Calculated properties

[r²SCAN] RhWTi2 (space group P4/mmm): ΔE_f = -0.48 eV/atom
[r2SCAN+rVV10 shifted to the HSE06 gap] C9H9NO3S (space group P-1): direct-transition absorption onset at α = 1 × 10⁴ cm⁻¹ = 3.45 eV, calculated absorption threshold measured from the band-gap energy = 0.02 eV, direct-transition absorption onset at α = 10 × 10⁴ cm⁻¹ = 3.47 eV, direct contribution to the absorption coefficient at 589 nm = 0.00 per μm, ideal solar conversion efficiency of a 0.5 micron thick PV cell without phonon-assisted absorption = 1.5 %
[r²SCAN] W3HfCs2O12 (space group C2): W–O nearest-neighbor distance = 1.80 angstrom, Hf–O nearest-neighbor distance = 2.06 angstrom, Cs–O nearest-neighbor distance = 3.12 angstrom
[r²SCAN] RhGaCuO4 (space group P4_122): net magnetization = 0.14 μ_B/atom